We ran r2SCAN on diffusion of interstitial carbon in hexagonal hafnium (Hf) (#194) (at the highest-energy saddle point for 3D diffusion, C coordinated by 5 Hf) and found that its shortest C-Hf distance is 2.08 Å, its distance of C from the nearest ideal Hf site is 1.68 Å and its length of C's hop is 1.88 Å.